## the fifth transition state in the aqueous cleavage of the Si-N bond of Si(NH2)3-NH2 (a cluster model of silicon nitride) by H3PO4, 4 further explicit waters, etchant at 1 mol/L, associative path; at this point: H transfer
B3LYP-D4/C-PCM results
d(Si–N) for the bond to the leaving group: 1.990 Å
imaginary frequency magnitude: 213 cm^-1

## the third transition state in the aqueous cleavage of the Si-N bond of Si(NHSiH3)2(NH2)-NHSiH3 (a cluster model of silicon nitride) by HF with H3PO4, 3 further explicit waters, etchant at 1 mol/L, its parts already together, associative path; at this point: Si-N breaks
B3LYP-D4/C-PCM results
d(Si–N) for the bond to the leaving group: 2.607 Å
imaginary frequency magnitude: 94 cm^-1

## first intermediate in the aqueous cleavage of the Si-N bond of SiF2-NH in the ring SiF2NH(SiH2NH)3 (a cluster model of silicon nitride) by acid hydrolysis with H3O⁺, 3 further explicit waters, etchant at 1 mol/L, associative path; at this point: adduct
B3LYP-D4/C-PCM results
d(Si–N) for the bond to the leaving group: 1.862 Å
length of the new Si-O bond: 1.714 Å
angle between the newly formed bond and the leaving-group bond: 114 deg

## product complex of the gas-phase silylation Sc(Me-amd)Cp2 + Si2H6 → Sc(SiH3)Cp2 + SiH3N(C(CH3)(NCH3))(CH3), singlet; Me-amd: N,N'-dimethylacetamidinate
ωB97X-D3(BJ) results
Si-N bond distance (bond that forms during the reaction): 1.78 Å
Mayer bond order of the Si–N bond formed in the reaction: 0.96

## the second transition state in the aqueous cleavage of the Si-N bond of SiF3-N(CH3)2 (a cluster model of SiCN) by H3PO4, 3 further explicit waters, etchant at 1 mol/L, associative path; at this point: Si-O forms
B3LYP-D4/C-PCM results
d(Si–N) for the bond to the leaving group: 1.953 Å
imaginary frequency magnitude: 70 cm^-1
Si···O distance for the bond being formed: 3.009 Å
angle between the forming bond and the leaving-group bond: 95 deg

## the third transition state in the aqueous cleavage of the Si-N bond of SiF3-NHSiF3 (a cluster model of silicon nitride) by water (helped by H3PO4), 3 further explicit waters, etchant at 1 mol/L, associative path; at this point: 2 H transfers
B3LYP-D4/C-PCM results
d(Si–N) for the bond to the leaving group: 1.847 Å
imaginary frequency magnitude: 481 cm^-1

## the second transition state in the aqueous cleavage of the Si-N bond of SiF3-NHSi(NH2)3 (a cluster model of silicon nitride) by water, 3 further explicit waters, in pure water, associative path; at this point: H transfer
B3LYP-D4/C-PCM results
d(Si–N) for the bond to the leaving group: 1.727 Å
imaginary frequency magnitude: 568 cm^-1

## first transition state of the Si-N bond-breaking wet-etch reaction of Si(NH2)2(OH)-NHSiH3 (SiN_x cluster model) with aqueous HF2⁻, no further explicit waters, etchant at 1 mol/L, associative path; at this point: Si-F forms
B3LYP-D4/C-PCM results
d(Si–N) for the bond to the leaving group: 1.731 Å
imaginary frequency magnitude: 176 cm^-1
Si···F distance for the bond being formed: 2.377 Å
angle between the forming bond and the leaving-group bond: 174 deg